With RPBE on r2SCAN geometries, we obtain for bismuth in place of an titanium atom in amorphous TiSi (averaged over sites) (remark: not checked against measurements; a learned potential made the glass; some hops end in hardly any well; some hops differ from the host atom's; only 2 sites gave a value; sites were chosen for an easy hop of the host's atom) a ΔEa vs Ti self-diffusion, vacancy hop (barrier difference − binding) of -0.58 eV. With PBEsol on r2SCAN geometries, we obtain for germanium in place of an titanium atom in amorphous TiB₂ (averaged over sites) (remark: not checked against measurements; a learned potential made the glass; some hops end in hardly any well; other atoms move most in some hops; some hops differ from the host atom's; sites were chosen for an easy hop of the host's atom) a ΔEa vs Ti self-diffusion, vacancy hop (barrier difference − binding) of -1.01 eV. With r2SCAN meta-GGA, we obtain for lithium in place of an titanium atom in amorphous TiSi (averaged over sites) (remark: not checked against measurements; a learned potential made the glass; only 2 sites gave a value; sites were chosen for an easy hop of the host's atom) a ΔEa vs Ti self-diffusion, vacancy hop (barrier difference − binding) of -0.76 eV.